S on Si's site in diamond cubic Si in Fd-3m (neutral) was studied in HSE06 (remark: rough, as its electronic state depends on the k-points; the force constants are rough), where its radial force constant k_r between S and each of its 4 nearest Si neighbours equals 0.8 eV/Å². Within harmonic transition-state theory on RPBE//rev-vdW-DF2, the bond-breaking step Al(C2H5)2Cl* → Al(C2H5)Cl* + C2H5* on the Al/Cu-terminated (101) slab of θ-CuAl2 (remark: the saddle is mainly another motion than the bond's breaking) is found to have a 200 °C forward rate constant, log10(k/s⁻¹) of 6.9, a 300 °C forward rate constant, log10(k/s⁻¹) of 7.8, a 400 °C forward rate constant, log10(k/s⁻¹) of 8.5, a log10 of the reverse rate constant in s⁻¹ at 300 °C, per site at unit coverages of 6.9 and a log10 of the reactive sticking probability at 300 °C of -6.3. Within r²SCAN, Pb(B) in Al7BN8 in Cm, No. 8 (an ordered alloy) is found to have a number of unpaired electrons per defect of charge +1 of 0.0, a number of unpaired electrons per defect of charge 0 of 1, a number of unpaired electrons per defect of charge -1 of 0.0 and a Pb site-projected magnetic moment inside the PAW augmentation sphere, defect charge 0 of 0.16 Bohr magnetons. interstitial C near the interface of SiO2 on the polar faces of 4H-SiC (model 3) (1.3 Å into the amorphous SiO2 from interface 1, the Si face, (0001), of 4H-SiC against SiO2, bonded to 1 O + 1 Si at charge +2, bonded to 1 O + 2 Si at charge -2) was studied in HSE06 (remark: one site in one model; this method missed its lab check), where its isotropic hyperfine coupling constant A_iso of the 17O nucleus with the most spin density, charge state +1 equals -28.9 MHz.